Computed values

Within r²SCAN, Sr₆AlGaO₂ (space group Fm-3m, No. 225) is found to have a crystal density of 3.993 g/cm³, a mean nearest-neighbor separation of 2.785 angstrom, an a of 10.29 angstrom, a mean Ga–neighbor distance (12 nearest neighbors) of 3.637 angstrom and a mean Al–neighbor distance (12 nearest neighbors) of 3.637 angstrom. Cu substituting for Ni (site 2 of 5) in MnFe₅CoNi₅ (space group P4mm, No. 99) (20% Cu) was studied in PBEsol, where its a equals 2.454 angstrom, its lattice parameter c equals 21.32 angstrom, its ⟨dNN⟩ (dopant site, 12-fold coordination) equals 2.516 angstrom and its volume change per atom equals 0.826 %. Within r²SCAN, a (110)-oriented surface of LiYS₂ (space group I4₁/amd, No. 141) (9.5 Å film) is found to have a VBM depth below vacuum of 4.98 eV. Within HSE06, Bi substituting for Ge (site 1 of 3) in ZrTiNi₂Ge₄ (space group P4mm, No. 99) (1 in 16) is found to have a N(E) within ~0.4 eV of EF of 0.484 states/eV per atom.